We ran rev-vdW-DF2 on the reaction SiH3N(CH3)2* → N(CH3)2* + SiH3* on Si-terminated NiSi2(111) precovered with 3.5 N(CH3)2 per nm² (1.15 nm² cell) (remark: this method missed its lab check on clean surfaces' barriers; the layer rearranges into a higher form than its reference, and a lower one may exist) and found that its activation barrier from the adsorbed reactant is 1.46 eV and its energy of the transition state relative to the gas-phase reactant is 0.99 eV.
When the reaction IrCl(CO)3* → Ir(CO)3* + Cl* on Si-terminated IrSi(011) (axes b < a < c) precovered with 7.6 CH3 per nm² (1.57 nm² cell) is calculated with optB88-vdW//rev-vdW-DF2 (remark: the same calculation in rev-vdW-DF2 missed its lab check on clean surfaces' barriers; an adsorbed state may be short-lived; the saddle has no imaginary mode on a rigid slab; the surface itself rearranges; the layer rearranges into a higher form than its reference, and a lower one may exist), the activation barrier from the adsorbed reactant is 1.40 eV.